Calculated properties

Ba2PN3 [P-1] by MACE-MPA-0+D3(BJ) (machine-learned potential) => bulk modulus 77 GPa
Sc3SiTe2 [C2/m] by PET-OMat-S (machine-learned potential) => bulk modulus 65 GPa
ZrMoO5 [C2/c] by PET-OMat-S (machine-learned potential) (remark: doubtful: it relaxed to a cell whose proportions differ from the given one's by over 8%) => bulk modulus 53 GPa
Ni2Co3Cu3Al8 [Amm2] by MACE-MPA-0 (machine-learned potential) => bulk modulus 162 GPa
Rh3Cu4 [I4/mmm] by SevenNet-0 (machine-learned potential) => bulk modulus 175 GPa
Ir3SeSTe4 [Cm] by SevenNet-l3i5 (machine-learned potential) => bulk modulus 70 GPa
GaAlIn4P3Sb3 [Pmm2] by PET-MAD-S 1.6 (machine-learned potential) => bulk modulus 55 GPa
Ba8S7O [P-3m1] by SevenNet-l3i5 (machine-learned potential) => bulk modulus 43 GPa
Pb4Hg4Se7S [P3m1] by PET-MAD-S 1.6 (machine-learned potential) => bulk modulus 39 GPa
Be3HgS4 [P-43m] by r²SCAN => bulk modulus 86 GPa
YLuNi2In4 [Amm2] by MACE-MPA-0 (machine-learned potential) => bulk modulus 75 GPa
FeCoNi8 [P4/m] by r²SCAN => bulk modulus 215 GPa
Ti4In3 [P63/m] by GGA-PBEsol => bulk modulus 106 GPa
TiIrZn2 [F-43m] by GGA-PBEsol => bulk modulus 178 GPa
Ti2MoCu [Fm-3m] by PET-OMAD-S (machine-learned potential) => bulk modulus 158 GPa
WC-type vanadium(III) nitride [P-6m2] by r²SCAN => bulk modulus 357 GPa; vs measured: VN (B1, Fm-3m): bulk modulus = 268 GPa (film on MgO substrate, may not reflect bulk value)
Hf3Zr4TaN8 [P3m1] by PET-OMat-S (machine-learned potential) => bulk modulus 248 GPa
HfW3Pd4Si4 [Pm] by SevenNet-0 (machine-learned potential) => bulk modulus 202 GPa
AuAlS2 [Ibam] by rev-vdW-DF2 => bulk modulus 30 GPa
In4AlGa3N2As6 [Cm] by PET-OMat-S (machine-learned potential) => bulk modulus 65 GPa
Y3ZnAg2 [P-3m1] by PET-OMAD-S (machine-learned potential) => bulk modulus 67 GPa
MgZnHg2SeTe3 [Pmm2] by GAM => bulk modulus 31 GPa
TaNbC2 [I41/amd] by PET-OMAD-S (machine-learned potential) => bulk modulus 289 GPa
Ni6Sn4InBi [Amm2] by SevenNet-l3i5 (machine-learned potential) => bulk modulus 107 GPa
Li2BeGe [Imm2] by GGA-PBEsol => bulk modulus 62 GPa
VPt5Ni6 [Immm] by GGA-PBEsol => bulk modulus 258 GPa
Ba3Sr3ZrO8 [C2/m] by rigid-ion Morse (force field) => bulk modulus 62 GPa
LuLi5 [C2/m] by PET-OMAD-S (machine-learned potential) => bulk modulus 17 GPa
Cr2PdTe6 [P-31m] by rVV10 => bulk modulus 41 GPa
LaFeAl4 [Pmma] by SevenNet-l3i5 (machine-learned potential) => bulk modulus 86 GPa
ZrTiPt10 [C2/m] by PET-OMat-S (machine-learned potential) => bulk modulus 227 GPa
CoAg2Al2 [R3m] by GGA-PBEsol => bulk modulus 123 GPa